Simulation summary

We ran r2SCAN on orthorhombic RbEr2Cu3S5 (Cmcm) and found that its mean on-site interatomic force constant (IFC) for Rb is 38 N/m, its mean on-site interatomic force constant (IFC) for Er is 142 N/m, its mean on-site interatomic force constant (IFC) for Cu is 49 N/m and its mean on-site interatomic force constant (IFC) for S is 123 N/m.